{"formula": "tetragonal URbSbO6", "sg": "P41", "xc": "r2SCAN", "ΔH_f [eV atom⁻¹]": -2.46}
{"formula": "rhombohedral CaCdC2N4", "sg": "R-3m", "xc": "HSE06", "ΔH_f [eV atom⁻¹]": -0.40}
{"formula": "perovskite OsSrO3", "sg": "Pnma", "xc": "r2SCAN", "ΔH_f [eV atom⁻¹]": -1.95}
{"formula": "KCr(TeO3)2", "sg": "R3", "xc": "r2SCAN+U", "ΔH_f [eV atom⁻¹]": -1.64}
{"formula": "rhombohedral PaTh3C4", "sg": "R-3m", "xc": "r2SCAN", "ΔH_f [eV atom⁻¹]": -0.47}
{"formula": "monoclinic TaNi2La3O9", "sg": "P21/c", "xc": "r2SCAN+U", "ΔH_f [eV atom⁻¹]": -3.07}
{"formula": "NaSr3Si4", "sg": "Pmm2", "xc": "r2SCAN", "ΔH_f [eV atom⁻¹]": -0.43}
{"formula": "triclinic NdNO5H2", "sg": "P-1", "xc": "r2SCAN+rVV10", "ΔH_f [eV atom⁻¹]": -1.66}
{"formula": "tetragonal Bi2Cs3Sb5", "sg": "P41", "xc": "r2SCAN+rVV10", "ΔH_f [eV atom⁻¹]": -0.36}
{"formula": "tetragonal PtCs8", "sg": "I4/m", "xc": "r2SCAN", "ΔH_f [eV atom⁻¹]": 0.02}
{"formula": "rhombohedral ZnRu4Si3", "sg": "R-3m", "xc": "r2SCAN", "ΔH_f [eV atom⁻¹]": -0.57}
{"formula": "hexagonal Al3Be4Y4Si", "sg": "P-6m2", "xc": "r2SCAN", "ΔH_f [eV atom⁻¹]": -0.37}
{"formula": "rhombohedral GaGe2As", "sg": "R3m", "xc": "r2SCAN+rVV10", "ΔH_f [eV atom⁻¹]": -0.20}
{"formula": "Ga4Ge3SiO8N4", "sg": "P2", "xc": "r2SCAN", "ΔH_f [eV atom⁻¹]": -1.43}
{"formula": "LiAl(CN2)2", "sg": "Pbcn", "xc": "HSEsol", "ΔH_f [eV atom⁻¹]": -0.61}
{"formula": "orthorhombic Zr3N4", "sg": "Cmcm", "xc": "r2SCAN", "ΔH_f [eV atom⁻¹]": -1.78}
{"formula": "orthorhombic LaC2", "sg": "Immm", "xc": "r2SCAN", "ΔH_f [eV atom⁻¹]": -0.35, "experiment": "LaC2 (I4/mmm): formation enthalpy -17 kcal/mol (298 K)"}
{"formula": "Ra2ZrSi2O8", "sg": "C2/m", "xc": "r2SCAN", "ΔH_f [eV atom⁻¹]": -3.28}
{"formula": "ScAl3Ti4O12", "sg": "R3", "xc": "r2SCAN", "ΔH_f [eV atom⁻¹]": -3.22}
{"formula": "monoclinic TiNiNa2O4", "sg": "C2/c", "xc": "r2SCAN+U", "ΔH_f [eV atom⁻¹]": -2.31}
{"formula": "tetragonal HfSb2O4S", "sg": "P4/mmm", "xc": "r2SCAN+rVV10", "ΔH_f [eV atom⁻¹]": -2.01}
{"formula": "CdZnSiAs2S", "sg": "Cmc21", "xc": "HSEsol", "ΔH_f [eV atom⁻¹]": -0.41}
{"formula": "MgBeO2", "sg": "I-42d", "xc": "r2SCAN+rVV10", "ΔH_f [eV atom⁻¹]": -2.87}
{"formula": "orthorhombic YSb3S6", "sg": "Pmn21", "xc": "r2SCAN", "ΔH_f [eV atom⁻¹]": -0.81}